r2SCAN+U predicts that Ba2Cu(AsO4)2 (P-1) has a magnetic moment per atom of 0.00 μB per atom.
DFT-r2SCAN gives Y2Ag2Al (Immm) a magnetic moment per atom of 0.09 μB per atom.